DFT results

Q: What does r2SCAN give for migration of the Cr interstitial in zinc-blende GaSb (+1 charge state, unpaired electrons: 5)?
A: The migration energy for three-dimensional diffusion is 0.38 eV.

Q: What does r2SCAN give for a Zr-on-Hf substitution complexed with Li in an interstitial position (Zr_Hf–Li_i) in baddeleyite-type HfO2 (remark: some electrons of Zr_Hf–Li_i(0) may be the host's own)?
A: The pairing energy for Zr_Hf^0 + Li_i^0 ⇌ (Zr_Hf-Li_i)^0 (energy released on pairing) is 0.24 eV.

Q: What does HSE06 give for AlF3(001) (Cmcm) (outermost layer a half layer of F, subsurface F and Al, from the bulk band edges)?
A: The conduction band minimum below the vacuum level is 2.99 eV.

Task: estimate the r2SCAN result for O2TeU2(101) (I4/mmm) (outermost layer U, subsurface O).
Answer: perpendicular relaxation of the outermost uranium atoms away from the slab's central plane -0.27 Å

Q: What does r2SCAN give for the (103) surface of Ba2PdO2F2 (I4/mmm) (ending in half a plane of O over F)?
A: The work function Φ is 4.23 eV.

Q: What does r2SCAN with HSE06 band edges give for interstitial H in Pb4Zr3TiO12 (P1) (in the growth that favours it most)?
A: The formation energy (charge +1, Fermi level at VBM) is -1.34 eV and the formation energy (charge -1, Fermi level at VBM) is 4.97 eV.

Q: What does HSE06 give for H in an interstitial position (H_i) in AgAs3Rb2Se6 (P2_1/c)?
A: The (+/-) defect level above the top of the valence band is 1.09 eV and the (+/-) defect level below the bottom of the conduction band is 1.05 eV.

Task: estimate the r2SCAN result for a self-trapped hole in MgSO4 (Cmcm).
Answer: E_trap 0.91 eV, level position above the VBM 2.49 eV, structural distortion energy ΔE_dist 1.58 eV and activation energy for hopping 0.09 eV

Task: estimate the HSE06 result for a Mn-on-Ga substitution complexed with a Ga-site vacancy (Mn_Ga–V_Ga) in wurtzite GaN.
Answer: (2+/+) defect level above the top of the valence band 0.52 eV, (2+/+) defect level below the bottom of the conduction band 2.68 eV, (+/0) defect level above the top of the valence band 0.99 eV, (+/0) defect level below the bottom of the conduction band 2.20 eV, (0/-) defect level above the top of the valence band 1.42 eV and (0/-) defect level below the bottom of the conduction band 1.78 eV

Task: estimate the r2SCAN result for a dilute Sc solute in GeNiPd (P4/nmm) (remark: it replaces Ge; with a chemical potential of -1.06 eV for the replaced atom).
Answer: enthalpy of dissolution of the solute from its elemental form -0.96 eV

Task: estimate the r2SCAN result for the (101) surface plane of baryte (BaO4S) (outermost layer Ba, subsurface 2 O).
Answer: height of occupied surface states above the valence-band maximum (VBM) 0.34 eV and mean of the two principal surface stresses (tension positive) 0.5 N/m

Q: What does HSE06 give for N on O's site in Cs3Y(PO4)2 (P21) (site 2a at 0.48 0.8 0.21)?
A: The (+/0) defect level above the top of the valence band is 1.39 eV, the (+/0) defect level below the bottom of the conduction band is 4.87 eV, the (0/-) defect level above the top of the valence band is 2.89 eV and the (0/-) defect level below the bottom of the conduction band is 3.36 eV.